compound	system	functional	remark	thermodynamically stable charge state for EF at the InP valence band maximum [e]	stable charge q at the InP conduction-band edge Fermi level position [e]
O monovacancy near the interface of HfO₂-capped, In-terminated InP(001)	1.2 Å into the amorphous HfO2 from interface 1, the upper cation-terminated (001) face of InP against HfO2, at a site bonded to 2 Hf + 1 In	TASK	one site in one model; shallow levels aren't counted; a nearby site is lower; a lower state of another sort isn't counted; a lower structure may be missing	2	0.00